formula; system; functional; remark; transition level above valence band of amorphous Hf0.5Zr0.5O2 (+1/-1) [eV]
H_i near the a-Hf0.5Zr0.5O2/a-SiO2 interface; 0.1 Å into the amorphous Hf0.5Zr0.5O2 from interface 1, bonded to 1 O at charge +1, bonded to 1 Hf at charge -1; DFT (r2SCAN); "one site in one model; includes a wider rearrangement of the stack; not converged with the cell's size; its depth differs with its charge; the same calculation in HSE06 missed its lab check"; 2.80